compound & case & functional & remark & separation between the Si under attack and the departing C [Å] & distance of the molecule's fluorine atom from the attacked silicon atom [Å] & distance of the transferred hydrogen atom from the molecule's fluorine atom [Å] & C(leaving)–H(transferred) distance [Å] \\
\hline
amorphous Si36N22C28H54 (SiCN:H, [H] = 39 at.%) & reaction Si-C + HF → Si-F + H-C of one molecule with one Si-C bond, at one 1.85 Å bond picked as typical, with the attacked Si bonded to 1 H, 1 N and 2 C, and the leaving C to 1 H and 3 Si at angles of 106°, 110° and 116° to the bond, with the molecule beside it, before it reacts & r2SCAN+rVV10 & the glass is a bond-switching model & 1.85 & 4.80 & 0.99 & 6.22 \\